According to DFT-r2SCAN, monoclinic Ge5Se3Sn2Te4 in Cm (+1% isotropic strain within the (100) plane) has an E_strained − E_unstrained of 1.346 meV atom⁻¹ and a mean in-plane stress (negative in compression) of 0.855 GPa.

According to GFN1-xTB (tight binding), rhombohedral Al3AsGaP3 in R3m has a C44 of 30.70 GPa, a polycrystalline Poisson's ratio ν (Hill average) of 0.279, an empirically estimated Vickers hardness of 5.287 GPa, a polycrystalline longitudinal elastic wave velocity v_l of 6.122 km s⁻¹, an isotropic aggregate V_S of 3.388 km s⁻¹ and a Debye temperature derived from elastic moduli of 403.1 K.